Computed values

γ-yttrium disilicate, oxygen-site sulfur (site 3 of 4), 7.14% S-doped
functional: DFT-HSE06
length of lattice vector a: 4.743 angstrom
b-axis length: 10.99 angstrom
c-axis lattice parameter: 5.753 angstrom
⟨dNN⟩ at the dopant site: 2.105 angstrom
relative change in volume per atom: 4.614 %

trigonal Mg₃HgZn₂Te₆ [P3m1], neutral magnesium on the tellurium site (site 4 of 6), 36-atom host supercell
functional: DFT (LDA)
calculated largest energy gap near the Fermi level: 0.389 eV
calculated E_gap (HOMO-LUMO): 0.000 eV

tetragonal Ta₄W (100) surface [I4/m], film thickness 7.3 Å
functional: rVV10
work function: 4.25 eV

SnPbSi4Ge6 [C2]
functional: DFT-PBEsol
VRH shear modulus G: 44.47 GPa
Hill Young's modulus EH: 109.5 GPa
largest normal-mode wavenumber at the simulation cell's Brillouin-zone center: 397.3 cm⁻¹
enthalpy of mixing ΔH_mix from the C2221 end members SnSi₂Ge₃ and PbSi₂Ge₃: 0.816 meV/atom
Poisson's ratio (Voigt–Reuss–Hill average): 0.232
polycrystalline longitudinal sound velocity: 5.006 km/s

cubic double perovskite strontium aluminum niobate, niobium-site nickel, 1/4 substitution
functional: r2SCAN+rVV10
calculated largest energy gap near the Fermi level: 1.775 eV
calculated E_gap (HOMO-LUMO): 0.000 eV

triclinic Pb₅Sn₂Se₆Te [P1], neutral lead vacancy (site 1 of 5), pure-element reservoirs, 28-atom supercell
functional: DFT-r2SCAN
remark: doubtful: it includes the strain energy of another functional's geometry
ΔEf: 1.31 eV

CaPdZn2Ge [C2], Au substituting for Zn (5-fold site), 1 in 10
functional: BLYP
remark: doubtful: the cells may differ in a second way, such as a distortion that only some of them made, so their differences needn't come from the stated change
DOS near EF (about ±0.4 eV): 0.418 states/eV per atom

trigonal Mg₂ZrPt₃ [P3̄m1], neutral platinum vacancy (next to 5 Mg and 3 Zr), pure-element reservoirs, 36-atom supercell
functional: DFT-PBEsol
ΔEf: 1.68 eV

orthorhombic ScTiN (100) surface [Pnma], film thickness 10.6 Å
functional: DFT-PBEsol
remark: doubtful: the cells may differ in a second way, such as a distortion that only some of them made, so their differences needn't come from the stated change
work function: 3.40 eV

tetragonal zirconium monosulfide [P4/nmm], sulfur-site bromine, 1/16 substitution
functional: r2SCAN+rVV10
energy of substitution: 2.12 eV

rhombohedral WSiC₂ [R3m]
functional: DFT-PBEsol
single-crystal elastic constant C13: 125.8 GPa
single-crystal elastic constant C33: 463.1 GPa
single-crystal elastic constant C44: 80.03 GPa
Poisson's ratio (Voigt–Reuss–Hill average): 0.289
polycrystalline longitudinal sound velocity: 6.746 km/s
transverse sound velocity vt of the polycrystalline aggregate: 3.676 km/s

tetragonal La₂RhNi₃Si₄ [P4̄m2], neutral lanthanum self-interstitial, 30-atom host supercell
functional: DFT-r2SCAN
DOS near EF (about ±0.4 eV): 0.456 states/eV per atom

rhombohedral Mg₄Pd₃Au (112̄0) surface [R3̄m], film thickness 9.0 Å
functional: DFT-PBEsol
DOS near EF (about ±0.2 eV): 0.367 states/eV per atom

cubic RuCuZn₂ (110) surface [Fm3̄m], film thickness 6.2 Å
functional: DFT-PBEsol
work function: 4.90 eV

monoclinic Ge₂Si (100) surface [P2/m], film thickness: 10.3 Å, termination: H
functional: DFT-HSE06
distance between the slab's top and bottom atomic planes, not counting H: 9.084 angstrom
d_min (non-H atoms only): 2.346 angstrom

Hf₂Au₃, (110) slab, around 7 angstroms thick, outermost gold swapped out for mercury
functional: DFT (LDA)
work function: 4.48 eV